scalar-relativistic Hartree-Fock predicts that an isolated pair of neutral He and Sn atoms (lowest electronic state found, relative to the separate atoms) (remark: not checked against measurements) has a two-body interaction energy at 1.4 Å separation of 4.474 eV, a two-body interaction energy at 1.5 Å separation of 3.074 eV, a two-body interaction energy at 1.6 Å separation of 2.149 eV, a two-body interaction energy at 1.8 Å separation of 1.100 eV, a two-body interaction energy at 2 Å separation of 0.586 eV and a two-body interaction energy at 2.2 Å separation of 0.317 eV.
scalar-relativistic LDA gives an isolated pair of neutral P and Se atoms (lowest electronic state found, relative to the separate atoms) (remark: not checked against measurements) a two-body interaction energy at 1.1 Å separation of 56.50 eV, a two-body interaction energy at 1.2 Å separation of 35.26 eV, a two-body interaction energy at 1.3 Å separation of 20.58 eV, a two-body interaction energy at 1.4 Å separation of 10.65 eV, a two-body interaction energy at 1.5 Å separation of 4.116 eV and a two-body interaction energy at 1.6 Å separation of -0.060 eV.
scalar-relativistic r²SCAN predicts that the isolated neutral P–Cs diatomic system (lowest electronic state found, relative to the separated-atom limit) (remark: not checked against measurements) has a two-body interaction energy at 0.6 Å separation of 888.4 eV, a two-body interaction energy at 0.7 Å separation of 538.7 eV, a two-body interaction energy at 0.8 Å separation of 342.6 eV, a two-body interaction energy at 0.9 Å separation of 230.5 eV, a two-body interaction energy at 1 Å separation of 161.2 eV and a two-body interaction energy at 1.1 Å separation of 111.9 eV.
scalar-relativistic LDA predicts that the Y–Y pair (neutral atoms, isolated) (lowest electronic state found, relative to the separated-atom limit) (remark: not checked against measurements) has a two-body interaction energy at 0.3 Å separation of 9469.1 eV, a two-body interaction energy at 0.35 Å separation of 6314.9 eV, a two-body interaction energy at 0.4 Å separation of 4433.0 eV, a two-body interaction energy at 0.45 Å separation of 3234.0 eV, a two-body interaction energy at 0.5 Å separation of 2313.7 eV and a two-body interaction energy at 0.6 Å separation of 1257.6 eV.
scalar-relativistic ωB97M-V predicts that the isolated neutral Nb–In diatomic system (lowest electronic state found, relative to the separated-atom limit) (remark: not checked against measurements) has a two-body interaction energy at 1.4 Å separation of 45.35 eV, a two-body interaction energy at 1.5 Å separation of 30.53 eV, a two-body interaction energy at 1.6 Å separation of 20.53 eV, a two-body interaction energy at 1.8 Å separation of 9.008 eV, a two-body interaction energy at 2 Å separation of 3.484 eV and a two-body interaction energy at 2.2 Å separation of 0.509 eV.
scalar-relativistic MP2 predicts that the isolated neutral Na–Cl diatomic system (lowest electronic state found, relative to the separated-atom limit) (remark: not checked against measurements) has a two-body interaction energy at 0.9 Å separation of 68.06 eV, a two-body interaction energy at 1 Å separation of 46.13 eV, a two-body interaction energy at 1.1 Å separation of 32.26 eV, a two-body interaction energy at 1.2 Å separation of 22.65 eV, a two-body interaction energy at 1.3 Å separation of 15.36 eV and a two-body interaction energy at 1.4 Å separation of 9.634 eV.
scalar-relativistic MP2 gives an isolated pair of neutral Ag and Ir atoms (lowest electronic state found, relative to the separate atoms) (remark: not checked against measurements; lacks spin-orbit coupling, which matters here) a two-body interaction energy at 1.8 Å separation of 6.183 eV, a two-body interaction energy at 2 Å separation of 0.916 eV, a two-body interaction energy at 2.2 Å separation of -1.206 eV and a two-body interaction energy at 2.4 Å separation of -1.868 eV.
scalar-relativistic PBE0 predicts that an isolated pair of neutral Ge and In atoms (lowest electronic state found, relative to the separate atoms) (remark: not checked against measurements) has a two-body interaction energy at 0.8 Å separation of 458.5 eV, a two-body interaction energy at 0.9 Å separation of 284.9 eV, a two-body interaction energy at 1 Å separation of 175.7 eV, a two-body interaction energy at 1.1 Å separation of 109.2 eV, a two-body interaction energy at 1.2 Å separation of 68.88 eV and a two-body interaction energy at 1.3 Å separation of 44.04 eV.
scalar-relativistic LDA gives the isolated neutral Si–P diatomic system (lowest electronic state found, relative to the separated-atom limit) (remark: not checked against measurements) a two-body interaction energy at 0.125 Å separation of 10648.3 eV, a two-body interaction energy at 0.15 Å separation of 7813.3 eV, a two-body interaction energy at 0.2 Å separation of 4551.1 eV, a two-body interaction energy at 0.25 Å separation of 2856.9 eV, a two-body interaction energy at 0.3 Å separation of 1915.1 eV and a two-body interaction energy at 0.35 Å separation of 1361.7 eV.
scalar-relativistic PBE0 gives the isolated neutral Ag–Cs diatomic system (lowest electronic state found, relative to the separated-atom limit) (remark: not checked against measurements) a two-body interaction energy at 2.4 Å separation of -0.067 eV and a two-body interaction energy at 2.6 Å separation of -0.797 eV.
scalar-relativistic Hartree-Fock gives the isolated neutral Be–Lu diatomic system (lowest electronic state found, relative to the separated-atom limit) (remark: not checked against measurements) a two-body interaction energy at 0.15 Å separation of 8507.9 eV, a two-body interaction energy at 0.2 Å separation of 4697.0 eV, a two-body interaction energy at 0.25 Å separation of 2836.6 eV, a two-body interaction energy at 0.3 Å separation of 1841.4 eV, a two-body interaction energy at 0.35 Å separation of 1254.0 eV and a two-body interaction energy at 0.4 Å separation of 877.8 eV.
scalar-relativistic PBE0 gives an isolated pair of neutral Xe and Tl atoms (lowest electronic state found, relative to the separate atoms) (remark: not checked against measurements; lacks spin-orbit coupling, which matters here) a two-body interaction energy at 1.2 Å separation of 162.8 eV, a two-body interaction energy at 1.3 Å separation of 109.5 eV, a two-body interaction energy at 1.4 Å separation of 75.00 eV, a two-body interaction energy at 1.5 Å separation of 52.14 eV, a two-body interaction energy at 1.6 Å separation of 36.67 eV and a two-body interaction energy at 1.8 Å separation of 18.59 eV.
scalar-relativistic PBE0 gives the isolated neutral Ne–Se diatomic system (lowest electronic state found, relative to the separated-atom limit) (remark: not checked against measurements) a two-body interaction energy at 0.15 Å separation of 11263.1 eV, a two-body interaction energy at 0.2 Å separation of 6527.7 eV, a two-body interaction energy at 0.25 Å separation of 4166.2 eV, a two-body interaction energy at 0.3 Å separation of 2736.9 eV, a two-body interaction energy at 0.35 Å separation of 1858.0 eV and a two-body interaction energy at 0.4 Å separation of 1300.9 eV.
scalar-relativistic ωB97M-V predicts that the isolated neutral Sr–In diatomic system (lowest electronic state found, relative to the separated-atom limit) (remark: not checked against measurements) has a two-body interaction energy at 0.7 Å separation of 942.4 eV, a two-body interaction energy at 0.8 Å separation of 569.9 eV, a two-body interaction energy at 0.9 Å separation of 350.2 eV, a two-body interaction energy at 1 Å separation of 223.2 eV, a two-body interaction energy at 1.1 Å separation of 147.5 eV and a two-body interaction energy at 1.2 Å separation of 100.2 eV.
scalar-relativistic LDA gives the isolated neutral Zn–Ta diatomic system (lowest electronic state found, relative to the separated-atom limit) (remark: not checked against measurements; lacks spin-orbit coupling, which matters here) a two-body interaction energy at 1.6 Å separation of 10.48 eV, a two-body interaction energy at 1.8 Å separation of 4.065 eV, a two-body interaction energy at 2 Å separation of 1.135 eV, a two-body interaction energy at 2.2 Å separation of -0.183 eV, a two-body interaction energy at 2.4 Å separation of -0.723 eV and a two-body interaction energy at 2.6 Å separation of -0.851 eV.
scalar-relativistic PBE0 predicts that the isolated neutral Ar–Ge diatomic system (lowest electronic state found, relative to the separated-atom limit) (remark: not checked against measurements) has a two-body interaction energy at 0.2 Å separation of 10728.4 eV, a two-body interaction energy at 0.25 Å separation of 6580.1 eV, a two-body interaction energy at 0.3 Å separation of 4249.2 eV, a two-body interaction energy at 0.35 Å separation of 2890.3 eV, a two-body interaction energy at 0.4 Å separation of 2060.8 eV and a two-body interaction energy at 0.45 Å separation of 1520.0 eV.
scalar-relativistic Hartree-Fock predicts that the isolated neutral Ni–I diatomic system (lowest electronic state found, relative to the separated-atom limit) (remark: not checked against measurements) has a two-body interaction energy at 1.3 Å separation of 43.84 eV, a two-body interaction energy at 1.4 Å separation of 28.48 eV, a two-body interaction energy at 1.5 Å separation of 18.49 eV, a two-body interaction energy at 1.6 Å separation of 11.89 eV, a two-body interaction energy at 1.8 Å separation of 4.562 eV and a two-body interaction energy at 2 Å separation of 1.206 eV.
scalar-relativistic LDA gives the isolated neutral F–Bi diatomic system (lowest electronic state found, relative to the separated-atom limit) (remark: not checked against measurements; lacks spin-orbit coupling, which matters here) a two-body interaction energy at 0.9 Å separation of 145.5 eV, a two-body interaction energy at 1 Å separation of 90.52 eV, a two-body interaction energy at 1.1 Å separation of 54.29 eV, a two-body interaction energy at 1.2 Å separation of 31.14 eV, a two-body interaction energy at 1.3 Å separation of 16.54 eV and a two-body interaction energy at 1.4 Å separation of 7.455 eV.
scalar-relativistic CCSD(T) predicts that the isolated neutral Ir–Hg diatomic system (lowest electronic state found, relative to the separated-atom limit) (remark: not checked against measurements; lacks spin-orbit coupling, which matters here) has a two-body interaction energy at 1.2 Å separation of 145.0 eV, a two-body interaction energy at 1.4 Å separation of 62.14 eV, a two-body interaction energy at 1.5 Å separation of 40.68 eV, a two-body interaction energy at 1.6 Å separation of 26.57 eV, a two-body interaction energy at 1.8 Å separation of 11.01 eV and a two-body interaction energy at 2.2 Å separation of 1.163 eV.
scalar-relativistic CCSD(T) gives the isolated neutral P–Ti diatomic system (lowest electronic state found, relative to the separated-atom limit) (remark: not checked against measurements) a two-body interaction energy at 1 Å separation of 70.62 eV, a two-body interaction energy at 1.1 Å separation of 44.23 eV, a two-body interaction energy at 1.2 Å separation of 28.07 eV, a two-body interaction energy at 1.3 Å separation of 17.91 eV, a two-body interaction energy at 1.4 Å separation of 10.98 eV and a two-body interaction energy at 1.5 Å separation of 5.998 eV.
scalar-relativistic LDA gives the isolated neutral Sb–Tl diatomic system (lowest electronic state found, relative to the separated-atom limit) (remark: not checked against measurements; lacks spin-orbit coupling, which matters here) a two-body interaction energy at 1.2 Å separation of 141.8 eV, a two-body interaction energy at 1.3 Å separation of 90.80 eV, a two-body interaction energy at 1.4 Å separation of 58.29 eV, a two-body interaction energy at 1.5 Å separation of 37.31 eV, a two-body interaction energy at 1.6 Å separation of 23.63 eV and a two-body interaction energy at 1.8 Å separation of 8.693 eV.
scalar-relativistic Hartree-Fock predicts that the isolated neutral Be–I diatomic system (lowest electronic state found, relative to the separated-atom limit) (remark: not checked against measurements) has a two-body interaction energy at 1.6 Å separation of 2.592 eV, a two-body interaction energy at 1.8 Å separation of -0.740 eV and a two-body interaction energy at 2 Å separation of -2.053 eV.
scalar-relativistic LDA gives an isolated pair of neutral Mg and In atoms (lowest electronic state found, relative to the separate atoms) (remark: not checked against measurements) a two-body interaction energy at 1.8 Å separation of 4.906 eV, a two-body interaction energy at 2 Å separation of 2.103 eV, a two-body interaction energy at 2.2 Å separation of 0.582 eV, a two-body interaction energy at 2.4 Å separation of -0.206 eV, a two-body interaction energy at 2.6 Å separation of -0.573 eV and a two-body interaction energy at 2.8 Å separation of -0.702 eV.
scalar-relativistic ωB97M-V gives an isolated pair of neutral Fe and Tc atoms (lowest electronic state found, relative to the separate atoms) (remark: not checked against measurements) a two-body interaction energy at 0.25 Å separation of 11323.4 eV, a two-body interaction energy at 0.3 Å separation of 7317.5 eV, a two-body interaction energy at 0.35 Å separation of 4895.7 eV, a two-body interaction energy at 0.4 Å separation of 3411.0 eV, a two-body interaction energy at 0.45 Å separation of 2434.5 eV and a two-body interaction energy at 0.5 Å separation of 1780.8 eV.
scalar-relativistic r²SCAN predicts that the isolated neutral Ar–As diatomic system (lowest electronic state found, relative to the separated-atom limit) (remark: not checked against measurements) has a two-body interaction energy at 1.8 Å separation of 5.189 eV, a two-body interaction energy at 2 Å separation of 3.043 eV, a two-body interaction energy at 2.2 Å separation of 2.153 eV, a two-body interaction energy at 2.4 Å separation of 1.362 eV, a two-body interaction energy at 2.6 Å separation of 0.748 eV and a two-body interaction energy at 2.8 Å separation of 0.402 eV.
scalar-relativistic r²SCAN gives the isolated neutral Nb–Ir diatomic system (lowest electronic state found, relative to the separated-atom limit) (remark: not checked against measurements; lacks spin-orbit coupling, which matters here) a two-body interaction energy at 1.8 Å separation of -2.962 eV and a two-body interaction energy at 2 Å separation of -5.042 eV.
scalar-relativistic PBE0 gives the isolated neutral Ti–Nb diatomic system (lowest electronic state found, relative to the separated-atom limit) (remark: not checked against measurements) a two-body interaction energy at 0.25 Å separation of 9406.6 eV, a two-body interaction energy at 0.3 Å separation of 6244.5 eV, a two-body interaction energy at 0.35 Å separation of 4230.7 eV, a two-body interaction energy at 0.4 Å separation of 2921.6 eV, a two-body interaction energy at 0.45 Å separation of 2094.3 eV and a two-body interaction energy at 0.5 Å separation of 1541.1 eV.
scalar-relativistic Hartree-Fock predicts that the isolated neutral Tc–Pb diatomic system (lowest electronic state found, relative to the separated-atom limit) (remark: not checked against measurements) has a two-body interaction energy at 0.9 Å separation of 472.0 eV and a two-body interaction energy at 1 Å separation of 300.5 eV.
scalar-relativistic r²SCAN predicts that an isolated pair of neutral Co atoms (lowest electronic state found, relative to the separate atoms) (remark: not checked against measurements) has a two-body interaction energy at 0.6 Å separation of 588.5 eV and a two-body interaction energy at 0.7 Å separation of 322.1 eV.
scalar-relativistic r²SCAN predicts that the isolated neutral Be–Hf diatomic system (lowest electronic state found, relative to the separated-atom limit) (remark: not checked against measurements) has a two-body interaction energy at 0.45 Å separation of 633.2 eV, a two-body interaction energy at 0.5 Å separation of 461.3 eV and a two-body interaction energy at 0.6 Å separation of 260.1 eV.
scalar-relativistic CCSD(T) predicts that the isolated neutral Rb–Hg diatomic system (lowest electronic state found, relative to the separated-atom limit) (remark: not checked against measurements) has a two-body interaction energy at 1.1 Å separation of 168.6 eV, a two-body interaction energy at 1.2 Å separation of 111.4 eV, a two-body interaction energy at 1.3 Å separation of 75.16 eV, a two-body interaction energy at 1.4 Å separation of 51.57 eV, a two-body interaction energy at 1.5 Å separation of 35.93 eV and a two-body interaction energy at 1.6 Å separation of 25.43 eV.
scalar-relativistic Hartree-Fock gives an isolated pair of neutral Li and Ne atoms (lowest electronic state found, relative to the separate atoms) (remark: not checked against measurements) a two-body interaction energy at 2 Å separation of 0.273 eV, a two-body interaction energy at 2.2 Å separation of 0.220 eV, a two-body interaction energy at 2.4 Å separation of 0.180 eV, a two-body interaction energy at 2.6 Å separation of 0.144 eV and a two-body interaction energy at 2.8 Å separation of 0.112 eV.